First-principles data

| Formula | Space group | Method | Result |
|---|---|---|---|
| BaMgAgBi2 | I-4m2 | r2SCAN+rVV10 | interband ε2 at 0.5 eV 26; interband ε2 at 0.75 eV 12; interband ε2 at 1 eV 9.6; interband ε2 at 1.25 eV 10; interband ε2 at 1.5 eV 9.3; interband ε2 at 2 eV 9.8 |
| Y5Au2In | I4/mcm | DFT-r2SCAN | unscreened plasma frequency 2.11 eV; Fermi-surface rms average of vF 1.97 ×10⁵ m/s; bulk resistivity × electron mean free path 23.8 ×10⁻¹⁶ Ω m²; lowest Drude plasma frequency 2.06 eV; largest intraband plasma frequency 2.19 eV; product of bulk resistivity and mean free path (ρ0λ) along the optimal axis 21.9 ×10⁻¹⁶ Ω m² |
| Hf2Pt2InBi | I-42d | DFT-r2SCAN | In 5p orbital occupancy per atom 2.5; In 5p-band center vs. VBM (occupied states) -2.55 eV; Bi 6s orbital occupancy per atom 1.6; Bi 6s-band center vs. VBM (occupied states) -11.78 eV; Bi 6p orbital occupancy per atom 3.5; Bi 6p-band center vs. VBM (occupied states) -3.65 eV |
| RaSr2CoO5 | I4/mcm | r2SCAN+U shifted to the HSE06 gap | real part of the refractive index at 589 nm with the electric field perpendicular to c 2.33; refractive index nc at 589 nm 2.52 |